Calculated properties

| Compound | Space group | Method | Incompressibility [GPa] |
|---|---|---|---|
| (NH4)2C4O6N8·2H2O | P-1 | r2SCAN+rVV10 | 23 |
| MgMnTi2O6 | R3 | r2SCAN+U | 177 |
| GaAl2N3 | No. 8 | r²SCAN | 206 |
| Ba2W2N5 | No. 12 | r²SCAN | 104 |
| CaPd2Au4 | No. 139 | r²SCAN | 125 |
| calcium nitride bromide | No. 166 | r²SCAN | 61 |
| ReBe4Cd3Sn8P16 | I-4 | r²SCAN | 72 |
| Ti3CrPt12 | No. 123 | r²SCAN | 249 |
| LaPt6B2 | R-3m | r²SCAN | 192 |
| MgV4O10 | No. 2 | r2SCAN+U | 106 |
| Pd4H | No. 221 | r²SCAN | 179 |
| Y6Ni2Pt | No. 71 | r²SCAN | 67 |
| Y3GeN2 | No. 194 | r²SCAN | 125 |
| Ba3SrRu2O9 | No. 15 | r²SCAN | 95 |
| Sr2LaGaO5 | No. 69 | r²SCAN | 107 |
| ScPt5Ge | No. 123 | r²SCAN | 210 |
| Mg8Mn3O11 | No. 166 | r2SCAN+U+rVV10 | 167 |
| Sr2Sc2O5 | No. 12 | r²SCAN | 88 |
| ordered Mg1.5Zn0.5Ag3 | No. 99 | r²SCAN | 81 |
| V4O5F7 | No. 1 | r2SCAN+rVV10 | 40 |
| Sr4As2O | No. 139 | r2SCAN+rVV10 | 53 |
| Ca2GeN2 | No. 135 | r²SCAN | 86 |
| Li3Ir2Al4 | No. 164 | r²SCAN | 108 |
| Hf3ZnC2 | P63/mmc | r²SCAN | 154 |
| η-Ti4Zn2N | - | r²SCAN | 156 |
| NiTeO4 | P21/c | r2SCAN+U+rVV10 | 167 |
| Pd2Sb | Cmc21 | r²SCAN | 138 |
| Ga2Te2S | No. 44 | r2SCAN+rVV10 | 31 |
| PbSnTeSe | No. 160 | r2SCAN+rVV10 | 43 |
| Sc2Sb | No. 129 | r²SCAN | 77 |
| L21 Co2FeSi | - | r²SCAN | 227 |
| Ba2Al7Si | No. 99 | r²SCAN | 56 |